First-principles data

V4MoMn (space group P4/mmm, #123) by DFT (r2SCAN) → average volume of vanadium atoms by Bader partitioning 12.0 Å^3, average volume of molybdenum atoms by Bader partitioning 17.6 Å^3, average volume of manganese atoms by Bader partitioning 15.0 Å^3
Tl2PdBrCl3 (space group Amm2, #38) by hybrid DFT (HSE06) → calculated band gap 1.7 eV
FrIrTeO6 (space group Imma, #74) by DFT (r2SCAN) → calculated band gap 0.2 eV
V3O3(PO4) (space group R3m, #160) by r2SCAN+U shifted to the HSE06 gap → static index of refraction (electronic only) 1.99, optical permittivity ε_opt 3.97, refractive index at a wavelength of 589 nm 2.09, birefringence Δn at long wavelengths 0.053, birefringence value (Δn) at λ = 589 nm 0.071, V-number 11
VP4O12 (space group P21, #4) by r2SCAN+U → G-modulus 24.0 GPa, Young modulus 56.6 GPa, Poisson's ratio ν 0.18, mass density 2.47 g/cm3, bulk modulus 24.2 GPa, Ranganathan–Ostoja-Starzewski anisotropy index 1.6
La3Co4P4 (space group Immm, #71) by DFT (r2SCAN) → mass density 6.85 g/cm3
Y2MgCu3Ga4 (space group P-4m2) by DFT (r2SCAN) → mean atomic volume 18 Å^3/atom
Pt(NH3)2(OH)Cl·H2O (space group P21/c, #14) by hybrid DFT (HSE06) → calculated band gap 4.6 eV
NiPdO (space group P4/mmm, #123) by DFT (r2SCAN) → C11 288 GPa, C12 150 GPa, C13 87.2 GPa, C33 297 GPa, C44 12.7 GPa, C66 51.4 GPa
Sc2Zn3Ga (space group Pmm2, #25) by DFT (r2SCAN) → shortest Zn–Zn distance 2.46 angstrom, NN Zn–Ga separation 2.50 angstrom, NN Sc–Zn separation 2.94 angstrom
Ba2HfO4 (space group Pbam, #55) by DFT (r2SCAN) → electric field gradient Vzz at Ba -20.8 ×10²¹ V/m², Ba quadrupolar asymmetry parameter ηQ 0.27, abs(CQ) for Ba 119 MHz, highest NQR transition frequency for Ba 60.0 MHz, electric field gradient Vzz at Hf 34.4 ×10²¹ V/m², Hf quadrupolar asymmetry parameter ηQ 0.91
Ba2HI2Cl (space group P-4m2, #115) by r2SCAN+rVV10 → average volume of barium atoms by Bader partitioning 27.5 Å^3, average volume of hydrogen atoms by Bader partitioning 16.8 Å^3, average volume of iodine atoms by Bader partitioning 48.3 Å^3, average volume of chlorine atoms by Bader partitioning 27.7 Å^3
AgPb2Cl5 (space group C2/c, #15) by r2SCAN+rVV10 → mean atomic volume 25 Å^3/atom
AuGeSi (space group Pmm2, #25) by DFT (r2SCAN) → density of states at the Fermi level 0.17 per eV per atom
Nb2Ru5SiB2 (space group P4/mbm, #127) by DFT (r2SCAN) → ħω_p 3.44 eV, rms Fermi velocity ⟨v_F²⟩^(1/2) 4.28 ×10⁵ m/s, ρ·λ 18.8 ×10⁻¹⁶ Ω m², lowest Drude plasma frequency 1.76 eV, maximum plasma frequency 5.41 eV, figure of merit ρλ along the optimal transport axis 8.07 ×10⁻¹⁶ Ω m²
LaYGaSn (space group Amm2, #38) by DFT (r2SCAN) → largest sphere-integrated spin magnetic moment 0.16 μ_B
Ti2TaMo (space group Immm) by DFT (r2SCAN) → calculated fundamental gap including spin–orbit effects 0.00 eV
Zr2GeN (space group P63/mmc, #194) by DFT (r2SCAN) → electric field gradient Vzz at Zr 0.48 ×10²¹ V/m², Zr quadrupolar asymmetry parameter ηQ 0.00, abs(CQ) for Zr 2.06 MHz, highest NQR transition frequency for Zr 0.619 MHz, electric field gradient Vzz at Ge -18.2 ×10²¹ V/m², Ge quadrupolar asymmetry parameter ηQ 0.00
Nb2VRu3 (space group P4/mmm, #123) by DFT (r2SCAN) → ratio of absorption cross-section to particle volume for a small sphere suspended in water at wavelengths of 400 to 700 nm 7.3 μm²/μm³, ratio of absorption cross-section to particle volume for a small sphere suspended in water at wavelengths of 700 to 1350 nm 3.8 μm²/μm³
KBiCuCl6 (space group C2) by r2SCAN+rVV10 → effective mass of holes at an angle of 10° to [10−1] 3.4 m_0, effective mass of holes at an angle of 13° to [101] 14 m_0, hole mass along the b-axis 28 m_0
MoMn2 (space group Fd-3m, #227) by DFT (r2SCAN) → ratio of absorption cross-section to particle volume for a small sphere suspended in water at wavelengths of 400 to 700 nm 8.9 μm²/μm³, ratio of absorption cross-section to particle volume for a small sphere suspended in water at wavelengths of 700 to 1350 nm 3.1 μm²/μm³
Na4Tm3ScTe8 (space group R-3m, #166) by r2SCAN+rVV10 shifted to the HSE06 gap (remark: 4f levels left out) → calculated absorption onset relative to the band gap 0.42 eV, energy at which direct absorption first reaches 10 per micrometre 2.75 eV, α_direct at λ = 589 nm 0.89 per μm, η_max of an ideal 0.5 μm thick solar cell (direct transitions only) 16.7 %
MgIrZnSi (space group P63mc, #186) by DFT (r2SCAN) → mean atomic volume 15 Å^3/atom
YPd4Zn2Al (space group R-3m) by DFT (r2SCAN) → NN Pd–Al separation 2.45 angstrom, NN Pd–Zn separation 2.62 angstrom, NN Y–Pd separation 2.88 angstrom
Zr6RhPt (space group R-3) by DFT (r2SCAN) → number of electrons in occupied 4d states per Zr atom 3.1, occupied Zr 4d band centre relative to EF -1.49 eV, number of electrons in occupied 4d states per Rh atom 8.2, occupied Rh 4d band centre relative to EF -2.54 eV, number of electrons in occupied 5d states per Pt atom 8.8, occupied Pt 5d band centre relative to EF -3.69 eV
La3In4 (space group Cmcm, #63) by DFT (r2SCAN) → L* (CIELAB colour) 78, a* 0.00, b* 5, C*ab 5
Rb3HIBr (space group C2/m) by r2SCAN+rVV10 → mean atomic volume 39 Å^3/atom
Sr2FeO3S (space group P4/nmm, #129) by DFT (r2SCAN) → ratio of absorption cross-section to particle volume for a small sphere suspended in water at wavelengths of 400 to 700 nm 22 μm²/μm³, ratio of absorption cross-section to particle volume for a small sphere suspended in water at wavelengths of 700 to 1350 nm 9.2 μm²/μm³
Hf2Pt9Ag (space group P4/mmm, #123) by DFT (r2SCAN) → calculated band gap 0.0 eV
In(SeH)Se (space group Cc, #9) by r2SCAN+rVV10 shifted to the HSE06 gap → static index of refraction (electronic only) 2.38, optical permittivity ε_opt 5.69, refractive index at a wavelength of 589 nm 2.58, birefringence Δn at long wavelengths 0.102, birefringence value (Δn) at λ = 589 nm 0.154, energy at which direct absorption first reaches 1 per micrometre 2.23 eV
Na2InNpCl6 (space group R3, #146) by r2SCAN+rVV10 → calculated minimum direct band gap 1.92 eV, calculated fundamental gap including spin–orbit effects 1.86 eV
MnB2 (space group Immm, #71) by DFT (r2SCAN) → imaginary part of the interband dielectric function at 0.5 eV 28, imaginary part of the interband dielectric function at 0.75 eV 21, imaginary part of the interband dielectric function at 1 eV 22, imaginary part of the interband dielectric function at 1.25 eV 21, imaginary part of the interband dielectric function at 1.5 eV 18, imaginary part of the interband dielectric function at 2 eV 18